{"compound": "gallium(III) oxide", "space_group": "#12", "system": "β-Ga2O3 structure, b < c < a, β = 104°, (100)[010] shear, other stress components relaxed", "method": "DFT-r2SCAN", "remark": "past the first instability in r2SCAN", "shortest Ga–O bond length at peak stress among bonds present in the unstrained crystal [Å]": 1.83, "longest Ga-O distance at maximum stress among pairs that are neighbours in the undeformed lattice [Å]": 2.23}
{"compound": "NH3* → NH2* + H* on Rh(111) precovered with 6.0 N/nm²", "system": "slab cell with a surface area of 1.01 nm²", "method": "optB88-vdW//rev-vdW-DF2", "remark": "the same calculation in rev-vdW-DF2 missed its lab check on clean surfaces' barriers; the layer rearranges into a lower form than its reference; the layer has a lower arrangement that the search missed", "transition-state energy relative to the separately adsorbed products [eV]": 1.06}
{"compound": "gas-phase reaction ZnH(NHtBu) → ZnH(NH2) + Me2C=CH2", "method": "transition-state theory on PBE0-D3(BJ)", "remark": "not checked against measurements", "log10 of the HPL rate constant k∞ in s⁻¹ at 200 °C": -15.9, "log10 of the HPL rate constant k∞ in s⁻¹ at 300 °C": -10.8, "log10 of the HPL rate constant k∞ in s⁻¹ at 400 °C": -7.2}
{"compound": "Ni3Ti-type Pt3Hf", "system": "relaxed using the r2SCAN functional", "method": "DFT-r2SCAN", "mean Fermi velocity v_F [×10⁵ m/s]": 6.09}
{"compound": "pristine Cu(111)", "system": "phenylphosphonic acid adsorbed, in-plane cell area 0.88 nm²", "method": "r2SCAN+rVV10", "adsorption energy for molecular (undissociated) adsorption, negative if favourable [eV]": -1.43}
{"compound": "single Sb adatom at a close-packed step of Mo(110)", "method": "r2SCAN+rVV10", "remark": "this method missed its lab check on barriers; the slab's magnetism may be an artefact", "hopping activation energy on the upper side of the step, on the terrace [eV]": 0.635, "diffusion barrier for hopping along the lower step edge [eV]": 0.531, "activation energy for hopping down over the step edge, starting at the upper edge [eV]": 0.890, "E_ES (hopping), descent saddle relative to terrace saddle [eV]": 0.533, "activation energy for step descent via the exchange mechanism, starting at the upper edge [eV]": 1.036, "E_ES (exchange), descent saddle relative to terrace saddle [eV]": 0.678}
{"compound": "H⁻ formation from gaseous PH2(NCO) by electron-induced ion-pair dissociation, leaving PH(NCO)⁺", "method": "ωB97M-V//ωB97X-D3(BJ)", "remark": "not checked against measurements", "thermodynamic threshold energy at 0 K [eV]": 10.91}
{"compound": "SbI3 crystal", "system": "molecular crystal, space group R-3, Z = 2 in the primitive cell", "method": "r2SCAN+rVV10//rev-vdW-DF2", "remark": "the same calculation in rev-vdW-DF2 missed its lab check on differences between like compounds; the crystal's bond lengths may be wrong, to judge by measurements; the molecule's bonding changes as it leaves the crystal", "ΔE_sub (static, no vibrations) [kJ mol⁻¹]": 109.1, "Δ_subH at 298 K [kJ mol⁻¹]": 104.3}
{"compound": "Au(111) at a terrace loading of 3.4 F/nm²", "system": "etch step *AuF2 + *F → AuF3(g) (the Au is an adatom, and takes F from the terrace), 1.16 nm² slab cell", "method": "transition-state theory on RPBE//r2SCAN+rVV10", "remark": "not checked against measurements; a higher saddle may lie on the way; the products lie above the transition state", "log10 of the rate constant for crossing the barrier (in s⁻¹) at 25 °C": -0.1, "log10 of the rate constant for crossing the barrier (in s⁻¹) at 250 °C": 5.1, "log10 of the rate constant for crossing the barrier (in s⁻¹) at 600 °C": 7.8}
{"compound": "a-Ga-Zn-O (cation ratio Ga:Zn = 2:1)", "system": "Ga atom (neighbours O at 1.86, 1.86, 1.89 and 1.99 Å; nearest metal Ga at 3.05 Å; 3.23 Å from the defect) at an O vacancy (charge +1; the missing O was bonded to 3 Ga; nearest metals Ga at 1.6 Å, Ga at 1.9 Å, Ga at 2.1 Å, Zn at 3.2 Å and Ga at 3.2 Å)", "method": "LAK on r2SCAN geometries", "remark": "not checked against measurements; a learned potential made the glass; the isotropic part lacks core polarization; this form is never the stable one in HSE06", "isotropic ⁶⁹Ga hyperfine interaction A_iso [MHz]": 59.9, "gallium-69 principal hyperfine value of least magnitude [MHz]": 56.6, "principal value of A(⁶⁹Ga) with the second-largest magnitude [MHz]": 57.3, "largest-magnitude principal value of the ⁶⁹Ga hyperfine tensor [MHz]": 65.9}
{"compound": "ScCl3* → ScCl2* + Cl* on Sc-precovered Al/Sc-terminated Al3Sc(111) (10.3 Sc/nm²)", "system": "slab cell with a surface area of 1.16 nm²", "method": "rev-vdW-DF2", "remark": "this method missed its lab check on clean surfaces' barriers", "E_a,app (from the gas-phase reactant) [eV]": -3.90, "change in transition-state energy from the clean surface, with both energies relative to the gas [eV]": -1.62}
{"compound": "rutile stannic oxide", "space_group": "#136", "system": "K interstitial", "method": "DFT-HSE06", "shortest K–O bond length, q = +1 [Å]": 2.23}
{"compound": "[Ge(H2PO4)(OH)3(H2O)](aq)", "system": "trigonal bipyramidal, singlet, ligand bound by 1 phosphoryl O, protonated at phosphoryl O ×2; ligand, in any protonation state: phosphate", "method": "ωB97M-V/SMD//B3LYP-D4 with no outer waters", "Wiberg bond order from Ge to the ligand's phosphoryl O": 0.54, "smallest Ge–O(hydroxide) Wiberg bond index (WBI)": 0.72, "largest Ge–O(hydroxo) Wiberg bond index": 0.77, "Wiberg bond index for Ge–O(aqua)": 0.33}
{"compound": "pentatitanium trisilicide", "space_group": "#193", "system": "vacancy on the Ti sublattice, crystallographic position 6g, occupied by Ti in the ideal crystal", "method": "RPBE + dilute-defect thermodynamics", "remark": "not checked against measurements", "effective defect formation energy in the stoichiometric compound at low temperature [eV]": 3.24}
{"compound": "molybdenum disilicide", "space_group": "#139", "system": "Ga substituting for Mo", "method": "PBEsol + defect scattering theory", "remark": "not checked against measurements; only the initial slope, as a whole at.% may add far less; may not be converged with the cell's size", "Δρ_0,avg/c in the dilute limit [μΩ cm per at.%]": 191}
{"compound": "bare TiN(100)", "system": "tricarbonyl(2,3-dimethylbutadiene)ruthenium adsorbed on a full inhibitor layer of acetic acid (bound by AcOH → C2H3O2* + ½ H2; 5.6 per nm²), less one molecule per cell,, 1.78 nm² cell", "method": "r2SCAN+rVV10", "remark": "not checked against measurements", "adsorption energy for molecular (undissociated) adsorption, negative if favourable [eV]": -1.25}
{"compound": "a-Ga-Zn-O (cation ratio Ga:Zn = 5:1)", "system": "O atom (bonded to 2 Ga and 2 Zn at 1.92 to 2.10 Å), quenched structure 1, no defects", "method": "DFT-r2SCAN", "remark": "such values missed their lab check; a learned potential made the glass; the sign means little, as η is near 1", "¹⁷O quadrupolar coupling constant C_Q [MHz]": -1.69, "electric-field-gradient (EFG) asymmetry η": 0.96}
{"compound": "the gas-phase ligand exchange Co(tmeda)Cl2 + Si2H6 → CoH(tmeda)Cl + SiH3SiH2Cl", "system": "tmeda: tetramethylethylenediamine", "method": "PBE0-D3(BJ)//ωB97X-D3(BJ)", "remark": "not checked against measurements", "molar reaction enthalpy Δ_rH at T = 298 K [kJ mol⁻¹]": 97.0}
{"compound": "the fcc Cu(001) / fcc Ir(001) junction", "system": "listed from the bottom up, matched at 10:9 surface cells, strained by up to 1%, each crystal's close-packed rows turned from the last one's by 18°", "method": "DFT-r2SCAN", "remark": "an idealized interface", "interplanar spacing across the interface between the lower Cu and upper Ir crystals [Å]": 1.86, "shortest distance from Cu atoms in the lower slab to Ir atoms in the upper slab [Å]": 2.51}
{"compound": "wurtzite-type Al0.75Sc0.25N with calcium substituted on 4.17% and hafnium on 4.17% of the cation sites", "system": "fully relaxed, single Al32Sc12Hf2Ca2N48 SQS, single domain", "method": "r2SCAN+rVV10", "remark": "not checked against measurements", "e33 [C m⁻²]": 2.30, "e31 [C m⁻²]": -0.71, "e15 [C m⁻²]": -0.30, "piezoelectric stress constant e31,f of a clamped thin film [C m⁻²]": -2.02}
{"compound": "H_i in a melt-quenched a-InGaZnO4 model, dT/dt = -270 K/ps during the quench", "system": "S5 (168-atom structural model)", "method": "HSE06 (relaxed in HSE06) + transition-state theory with r2SCAN prefactors", "remark": "a learned potential made the glass; the activation energy is too high, to judge by measurements", "log10 of the defect diffusivity in cm²/s, charge +1, 100 °C": -14.9, "log10 of the defect diffusivity in cm²/s, charge +1, 200 °C": -12.0, "log10 of the defect diffusivity in cm²/s, charge +1, 300 °C": -10.2, "log10 of the defect diffusivity in cm²/s, charge +1, 400 °C": -8.9}
{"compound": "O on B's site in free-standing monolayer h-BN", "method": "DFT-HSE06", "remark": "the same atoms are lower as another defect; such sites, shapes and spins missed their lab check", "μ_spin, net, at charge -1 [μ_B]": 0.0, "nearest-neighbor O–N distance in charge state -1 [Å]": 1.43, "net Bader charge of O in the -1 charge state [e]": -0.37}
{"compound": "substrate-free ultrathin film of anatase-type TiO2 (parent space group I41/amd, (100) orientation, 6 cation layers)", "system": "clean surface", "method": "LDA on r2SCAN+rVV10 geometries", "remark": "not checked against measurements; these methods wrongly put other TiO2 phases below rutile", "energy relative to bulk rutile (P42/mnm) [meV per cation]": 294.3, "energy of the bulk counterpart above bulk rutile (P42/mnm) [meV per cation]": -35.8}
{"compound": "gaseous BH2Ph", "system": "name: phenylborane", "method": "B2GP-PLYP-D3(BJ)//ωB97X-D3(BJ)", "remark": "not checked against measurements", "VIE [eV]": 9.47, "adiabatic ionisation potential (AIP) [eV]": 9.21, "EA_vert [eV]": 0.20, "adiabatic electron affinity (EA_a) [eV]": 0.34, "vertical detachment energy of the anion [eV]": 0.36}